[r2SCAN+rVV10] bare InP(110), surface P atom (bonded to 3 In, and to Si of the adsorbate; 0.4 Å below the adsorbate-free surface's top heavy atom) beside reacted Si2Cl6 (split into Cl5Si2 (on P) and Cl (on In)), coverage 0.68 per nm² (remark: other products may be lower): min. P-In bond distance = 2.57 Å, longest P–In bond length = 2.66 Å, substrate–adsorbate bond distance d(P–Si) = 2.20 Å